TaRhCu4 [F-43m], Ir substituting for Rh, 1 in 4; r²SCAN+rVV10; energy of substitution -0.1 eV